Task: estimate the DFT (PBEsol) result for hexagonal GaSi in P6₃mc.
Answer: volume 20.8 Å³/atom

Task: estimate the r2SCAN+rVV10 result for 1T-HfSe₂ (remark: without LO-TO splitting).
Answer: highest zone-center phonon 222 cm-1

Task: estimate the DFT (PBEsol) result for WSiC2 in P63mc.
Answer: calculated band gap 0.00 eV

Task: estimate the DFT (PBE) result for monoclinic Ga₈P₇Sb in Cm (+3% strain applied along the [010] axis).
Answer: hole mass (harmonic mean over directions) 0.210 m_e, energy relative to the unstrained cell 6.927 meV/atom and uniaxial stress, positive in tension 3.395 GPa

Q: What does DFT (PBE) give for cubic diamond (C) (-2% equibiaxial strain in (001))?
A: The electron effective mass is 0.40 m_e.
As measured, unstrained C (diamond, Fd-3m) has an electron mass of 0.386 m_e (single crystal, conductivity, time-resolved cyclotron resonance).

Q: What does rev-vdW-DF2 give for monoclinic Ge₃PbTe₄ in Pm?
A: The volume is 29.5 Å³/atom.

Task: estimate the PBE+D3(BJ) result for monoclinic Br₈HfZr in P2.
Answer: calculated band gap 2.78 eV

Task: estimate the DFT (PBE) result for hexagonal Au₅Sr in P6/mmm (-1.5% strain applied along the [0001] axis) (remark: doubtful).
Answer: energy relative to the unstrained cell 1.730 meV/atom